Computed values

compound	space group	system	method	remark	result	lab value
titanium copper germanide (TiCuGe)	#139	(112) slab, slab: large	DFT-r2SCAN	-	meta-GGA (r2SCAN) adsorption energy for *H -0.44 eV	-
barium boride (Ba13B66)	#38	-	r2SCAN+rVV10	-	E_f -0.48 eV/atom	-
RuTeS	P213	(201) surface	r2SCAN+rVV10	may be polar	surface formation energy 1.51 J m⁻²	-
La2Si2O7	#14	-	DFT-HSE06	-	calculated direct gap Eg^dir 6.47 eV; D_calc 5.14 g/cc; decomposition energy (negative if stable) 11 meV/atom	density 4.85 g/cm³ (monoclinic)
NaGeSiN3	#9	-	r2SCAN+rVV10	-	modulus of rigidity (G) 103 GPa; E 259 GPa	-
cesium iridium boride (CsIr2B2)	#53	(010) slab	r2SCAN+rVV10	-	workfunction 1.08 eV	-
indium niobium oxide (In4Nb3O6)	#187	-	r2SCAN+rVV10	-	ECS flatness 2.44; largest {hkl} Wulff area fraction 49 %; area-averaged γ of the equilibrium crystal shape (ECS) 0.92 J m⁻²; sphericity of the equilibrium crystal shape 0.81	-
Nb-Ag-Hg compound NbAgHg	#67	-	DFT-r2SCAN	-	magnetic moment 0.00 μB per atom	-
gadolinium sulfide (Gd2S3)	#62	-	DFT-r2SCAN	-	largest local moment 6.98 μB; saturation magnetization 0.00 T; energy by which FM order is favored over the best competing order -4 meV per magnetic atom	-
Sc2GeN2	P4/nmm	-	DFT-r2SCAN	-	modulus of rigidity (G) 43 GPa; E 109 GPa	-
platinum rhodium selenide (Pt3Rh6Se16)	#10	-	r2SCAN+rVV10	-	magnetic moment 0.00 μB per atom	-
MnNi2Ag3	Fd-3m	-	DFT-r2SCAN	-	largest local moment 3.54 μB; saturation magnetization 0.58 T; magnitude of the spin polarisation P at the Fermi energy 8 %; energy by which FM order is favored over the best competing order 37 meV per magnetic atom	-
zirconium silicide (ZrSi2)	#180	-	r2SCAN+rVV10	-	bulk modulus B0 138 GPa	-
Mg-Ir compound MgIr	#194	-	DFT-r2SCAN	-	E_f -0.25 eV/atom	-
LaNb7Cr16	P-43m	-	DFT-r2SCAN	-	modulus of rigidity (G) 51 GPa; E 119 GPa	-
NbRuSb half-Heusler	-	-	r2SCAN+rVV10	-	volume per atom 19.3 Å³/atom	-
Na2AlWO5F	#74	-	DFT-r2SCAN	-	D_calc 4.79 g/cc; decomposition energy (negative if stable) 125 meV/atom; cohesive energy 5.47 eV/atom	-
Cs3LaThSnS6	#182	-	r2SCAN+rVV10	-	magnetic moment 0.00 μB per atom	-
W2Se3S	#64	-	DFT-r2SCAN	-	magnetic moment 0.00 μB per atom	-
CsCl-type MgAg	-	(210) slab	DFT-r2SCAN	-	surface formation energy 1.08 J m⁻²	-
scandium hafnium boride (ScHfB3)	#63	(010) slab	DFT-r2SCAN	-	workfunction 3.48 eV	-
Ba15V32Sb2O83(SeO3)15	P1	-	DFT-r2SCAN	-	D_calc 4.37 g/cc; decomposition energy (negative if stable) 13 meV/atom; cohesive energy 5.35 eV/atom	-
GeSb6Te	#6	-	r2SCAN+rVV10	-	magnetic moment 0.00 μB per atom	-
lanthanum tungsten oxide (La2W3O12)	#15	-	DFT-HSE06	-	calculated direct gap Eg^dir 5.43 eV; calculated electronic band gap Eg with SOC included 5.33 eV	-
BaSrAlNbO6	#216	F_i	the study of a defect (r2SCAN, against HSE06's band edges)	-	formation energy of the defect with the Fermi level at mid-gap, under growth conditions that favour it 3.89 eV; fluorine interstitial defect formation energy relative to the pure element, with the Fermi level at midgap 0.08 eV	-
Mg3HgSe4	Pmn21	-	QSGW	-	calculated bandgap 3.73 eV	-
Na2MgSbBr	#129	-	diffusion Monte Carlo on cohesion (with LDA's fixed nodes)	-	cohesive energy E_coh from diffusion quantum Monte Carlo 2.64 eV/atom	-
monoclinic Ag3VO4	-	-	r2SCAN+rVV10	-	E_f -1.29 eV/atom	-
MgZn5Ti12O30	P1	-	DFT-r2SCAN	-	volume per atom 11.5 Å³/atom	-
lanthanum aluminum telluride (La4AlTe3)	#139	-	DFT-r2SCAN	-	D_calc 5.86 g/cc; decomposition energy (negative if stable) 17 meV/atom; cohesive energy 4.74 eV/atom; D(EF) 0.38 per eV per atom	-
lanthanum bismuth sulfide (La5BiS9)	#36	-	r2SCAN+rVV10	-	magnetic moment 0.00 μB per atom	-
lead protactinium oxide (PbPa2O6)	#162	-	r2SCAN+rVV10	-	magnetic moment 0.00 μB per atom	-